1. reaction Rh(cod)(Cp)* + H* → Rh(cod)* + CpH* on Rh(111) precovered with 10.2 H per nm², 1.57 nm² cell, cod: 1,5-cyclooctadiene: r2SCAN+rVV10//rev-vdW-DF2 (remark: the same calculation in rev-vdW-DF2 missed its lab check on clean surfaces' barriers; a lower path may have been missed; only an estimate, as no saddle converged; the slab's lower magnetic state isn't used) activation barrier from the separately adsorbed reactants 0.97 eV
2. reaction Ir(EtCp)* + H* → Ir* + EtCpH* on Ir(100), EtCpH: 1-ethylcyclopentadiene: r2SCAN+rVV10//rev-vdW-DF2 (remark: the same calculation in rev-vdW-DF2 missed its lab check; only an estimate, as no saddle converged) activation barrier from the separately adsorbed reactants 3.36 eV
3. reaction Cu(acac)2* + H* → Cu(acac)* + Hacac* on Al-terminated θ-CuAl2(001) precovered with 16.4 H per nm², 1.83 nm² cell, Hacac: acetylacetone (enol), acac: acetylacetonate: r2SCAN+rVV10//rev-vdW-DF2 (remark: the same calculation in rev-vdW-DF2 missed its lab check on clean surfaces' barriers; the surface itself rearranges; the layer rearranges into a higher form than its reference, and a lower one may exist; may include a further rebuilding of the surface; only an estimate, as no saddle converged; further bonds break past the saddle) activation barrier from the separately adsorbed reactants 1.90 eV
4. the reaction Al(CH3)2Cl* + ZrCl4* → Al(CH3)2Cl2* + ZrCl3* on Al-terminated D023-ZrAl3(110): r2SCAN+rVV10//rev-vdW-DF2 (remark: the same calculation in rev-vdW-DF2 missed its lab check; the saddle is only one stage's, and another may be higher; DFT didn't follow the whole path) activation barrier from the separately adsorbed reactants 1.45 eV
5. SiH4* + Cl* → SiH3* + HCl* on Si-terminated tetragonal MoSi2(112) at a precoverage of 4.8 Cl/nm², in-plane cell area 1.24 nm²: optB88-vdW//rev-vdW-DF2 (remark: the same calculation in rev-vdW-DF2 missed its lab check on clean surfaces' barriers; the surface itself rearranges; the layer rearranges into a higher form than its reference, and a lower one may exist) activation barrier from the separately adsorbed reactants 1.50 eV, reverse activation barrier from the separately adsorbed products 0.86 eV, energy of the transition state less that on the clean surface, both relative to the gas 0.49 eV
6. the reaction Hf(MeCp)2* + H* → Hf(MeCp)* + MeCpH* on Si-terminated HfSi(210) (axes b < c < a), MeCpH: 1-methylcyclopentadiene: optB88-vdW//rev-vdW-DF2 (remark: the same calculation in rev-vdW-DF2 missed its lab check; a lower minimum lies just before the saddle; only an estimate, as no saddle converged) activation barrier from the separately adsorbed reactants 0.52 eV
7. BF* + H* -> HF* + B* step on the Pt(111) slab: optB88-vdW//rev-vdW-DF2 (remark: the same calculation in rev-vdW-DF2 missed its lab check; the saddle is only one stage's, and another may be higher; DFT didn't follow the whole path) activation barrier from the separately adsorbed reactants 2.34 eV
8. reaction Ru(dmbd)(CO)3* + O* → Ru(CH3C(CH2)C(CH2)CH2)(CO)3* + OH* on Ru(10-15), dmbd: 2,3-dimethylbutadiene: optB88-vdW//rev-vdW-DF2 (remark: the same calculation in rev-vdW-DF2 missed its lab check) activation barrier from the separately adsorbed reactants 1.71 eV
9. elementary step SiH4(ads) + Cl(ads) → SiH3(ads) + HCl(ads) on Si-terminated NiSi2(111) at a precoverage of 9.5 Cl nm⁻², in-plane cell area 1.15 nm²: rev-vdW-DF2 (remark: this method missed its lab check on clean surfaces' barriers; the surface itself rearranges; the barrier may be too high, as the path starts above the reactants' lowest state; the layer rearranges into a higher form than its reference, and a lower one may exist) activation barrier from the separately adsorbed reactants 2.89 eV
10. reaction H2O* + O* → 2 OH* on Ni-terminated δ-Ni2Si(100) (axes b < a < c) precovered with 15.3 Si per nm², in-plane cell area 1.05 nm²: r2SCAN+rVV10//rev-vdW-DF2 (remark: the same calculation in rev-vdW-DF2 missed its lab check on clean surfaces' barriers; a lower minimum lies just before the saddle; the top lies below the separated reactants or products) activation barrier from the separately adsorbed reactants -0.24 eV
11. reaction of Ru(CH3CH(CH2)CH3)Cl3* with H* to form RuCl3* and CH3CH(CH3)CH3* on Al/Ru-terminated RuAl(110): RPBE//rev-vdW-DF2 activation barrier from the separately adsorbed reactants 0.80 eV
12. reaction Hf(Cp)* + H* → Hf* + CpH* on Hf/N-terminated HfN(100): RPBE//rev-vdW-DF2 (remark: a lower minimum lies just before the saddle; only an estimate, as no saddle converged) activation barrier from the separately adsorbed reactants 2.95 eV